DFT results

Task: estimate the DFT (r2SCAN) result for CaRhSi2 (Cmcm, #63).
Answer: states at the Fermi level per eV per atom of its element (Ca 3d) 0.29, states at the Fermi level per eV per atom of its element (Rh 4d) 0.39 and states at the Fermi level per eV per atom of its element (Si 3p) 0.33

Q: What does DFT (r2SCAN) give for YAgZnIn (F-43m, #216)?
A: The unscreened plasma energy of free electrons is 5.68 eV, the lowest plasmon is 12.49 eV, the plasmonic quality −ε1/ε2 at 633 nm is 0.38, the sunlight absorbed by an opaque piece is 40 %, the daylight through a 10 nm film is 21 % and the mean interband ε2 from 800 to 2500 nm is 13.